At the r²SCAN+rVV10 level, the reaction Ge-O + H2O → Ge-OH + H-O of one molecule with one Ge-O bond in amorphous GeO2 (at one 1.75 Å bond picked for a low transition state, with the attacked Ge bonded to 4 O, and the leaving O to 2 Ge at an angle of 126° to the bond, in the product) (remark: a learned potential made the glass) shows a Ge–O distance (attacked atom to leaving atom) of 2.39 Å, a r(Ge_attacked–O_molecule) of 1.75 Å, a distance between the attacking molecule's oxygen and the transferring hydrogen of 2.47 Å and a r(leaving O···transferred H) of 0.97 Å.